Simulation summary

Within DD-RSH-CAM, MgCN2 (R-3m) is found to have a calculated bandgap energy of 6.6 eV.

Within PET-MAD-S 1.6+D3(BJ) (machine-learned potential), monoclinic BiAs3S6 (P2_1/m, No. 11) is found to have an isotropic shear modulus μ (Hill approximation) of 11.99 GPa, a Young's modulus (Voigt–Reuss–Hill average) of 30.82 GPa and a ν_VRH of 0.285.

Within AM05, high-pressure clinoenstatite (MgSiO3) (C2/c, No. 15) (-2.25% biaxial strain parallel to (001)) is found to have a strain-induced change in total energy of 8.076 meV atom⁻¹ and a mean in-plane stress σ_∥ (positive = tensile) of -5.551 GPa.

tetragonal ZrAl (P4/mmm, No. 123) was studied in PBEsol, where its DOS near E_F (about ±0.2 eV) equals 0.752 states/eV per atom, its mean carrier speed at the Fermi energy equals 4.909 10⁵ m/s, its free-carrier plasma energy averaged over all directions equals 5.419 eV, its intraband plasma energy for polarisation parallel to the basal plane equals 5.738 eV, its c-axis unscreened plasma energy equals 4.718 eV and its direction-averaged ρλ equals 9.310 10⁻¹⁶ Ω m².

cubic VRhSb (F-43m, No. 216) (at 5 GPa) was studied in PBEsol, where its magnetization M equals 0.3 Bohr magnetons per atom.

Within HSE06, cubic Ca2RuH6 (Fm-3m, No. 225) is found to have a calculated bandgap energy of 3.9 eV.

tetragonal Al3Au2Zn (P4/mmm, No. 123) was studied in PET-OMAD-S (machine-learned potential), where its V/N equals 16 A^3/atom.

orthorhombic Ca2IrCuN2 (Pmmm, No. 47) was studied in PET-OMat-S (machine-learned potential), where its lowest ω_opt(Γ) (< 0 if imaginary) equals 68.21 cm-1.

rhombohedral Ag2TiCl6 (R-3, No. 148) was studied in AM05 (remark: doubtful), where its hole eff. mass (directional harmonic avg.) equals 1.924 m_e.

KTlI2 (R3m) (+4.5% uniaxial strain along [11-20]) was studied in HSE06, where its calculated bandgap energy equals 3.6 eV.

Within HSE06, cubic GaAl3As4 (P-43m, No. 215) ((001) in-plane biaxial strain of +3%, no out-of-plane cell relaxation) is found to have a calculated min. direct gap of 1.714 eV. Experiment gives unstrained Ga0.25Al0.75As (alloy, F-43m) a smallest direct gap of 2.42 eV (300 K, Schottky barrier photoresponse).

Within HSE06, MgV2O6 (C2/m) (-3.6% uniaxial strain along [100], other dimensions held) (remark: doubtful: a label or description may not fit the structure that was computed) is found to have a calculated bandgap energy of 4.3 eV.